crystal; system; method; remark; most stable charge state over the full Si bandgap [e]
B on Si's site with added H near the interface of SiO2 on Si(001) (model 2); 0.6 Å into the amorphous SiO2 from interface 1; r2SCAN; "one site in one model; shallow levels aren't counted"; 0.00
near-interface V_Si in the HfO2/SiO2/Si(110) gate stack; 2.8 Å into the Si from interface 1, the upper (110) face of Si against SiO2, at a site bonded to 4 Si; r2SCAN; "one site in one model; shallow levels aren't counted"; 0.00